Calculated properties

Compound  Space group  Theory  ΔH_f [eV/atom]  experimental value
Ba8Cu8O19  P1  DFT (r2SCAN)  -1.8  -
KCu7Ga8O16  C2/m  DFT (r2SCAN)  -1.5  -
KYRuH6  F-43m  DFT (r2SCAN)  -0.5  -
Mg7BeGa16Si8As32  I-42m  r²SCANh  -0.4  -
Hf5Se  C2/m  DFT (r2SCAN)  -0.2  -
LaPd3In2  P6/mmm  DFT (r2SCAN)  -0.7  -
In8RuSi7O28  Cm  B3LYP  -2.3  -
IrCd7Zn8Sn16Sb32  P-4  r²SCAN+rVV10  0.0  -
SrAg5  P6/mmm  r²SCAN+rVV10  -0.2  -
YNiSn  Pnma  r²SCAN+rVV10  -0.7  -
Ti2WIn  P4/mmm  r²SCAN+rVV10  -0.2  -
TaPd6Cu5  Cmmm  DFT (r2SCAN)  -0.2  -
Y3AlO6  Cmc21  hybrid DFT (HSE06)  -3.6  -
potassium tungstate  C2/m  DFT (r2SCAN)  -2.4  formation enthalpy -1581.6 kJ/mol (monoclinic, 298 K)
IrZn16Sn15As24N8  P1  DFT (r2SCAN)  -0.1  -
Ba7CaGe8O24  P1  hybrid DFT (HSE06)  -2.3  -